rhombohedral ordered RuSn0.75Si0.25 in R3, no. 146
functional: PET-MAD-S 1.6 (machine-learned potential)
lowest optical phonon at the zone centre (negative if imaginary): 89.46 cm⁻¹

hexagonal Sc4GeAlC2 in P-6m2, no. 187
functional: SevenNet-l3i5 (machine-learned potential)
lowest optical phonon at the zone centre (negative if imaginary): 81.13 cm⁻¹

rhombohedral ordered Ga0.5Al1.5O3 in R-3, no. 148, under biaxial strain of +1% in the (0001) plane
functional: PBEsol
lowest optical phonon at the zone centre (negative if imaginary): 208.2 cm⁻¹
mean electronic relative permittivity: 3.404
long-wavelength refractive index (mean over directions): 1.845
birefringence (extraordinary less ordinary index): 0.012

orthorhombic ScB7N8 in Amm2, no. 38
functional: PET-OMAD-S+D3(BJ) (machine-learned potential)
lowest optical phonon at the zone centre (negative if imaginary): -303.8 cm⁻¹

monoclinic ordered PdNiSi0.5Ge1.5 in Pm, no. 6
functional: SevenNet-0 (machine-learned potential)
lowest optical phonon at the zone centre (negative if imaginary): 67.00 cm⁻¹

trigonal Rh3Si2 in P-3m1, no. 164, under biaxial strain of +1% in the (0001) plane
functional: r2SCAN
lowest optical phonon at the zone centre (negative if imaginary): 170.8 cm⁻¹

Ti2ZnSn in Pmmm
functional: r²SCAN+rVV10
lowest optical phonon at the zone centre (negative if imaginary): 116.7 cm⁻¹

tetragonal Pb2ZrSnO6 in P4mm, no. 99
functional: MACE-MPA-0 (machine-learned potential)
lowest optical phonon at the zone centre (negative if imaginary): -65.43 cm⁻¹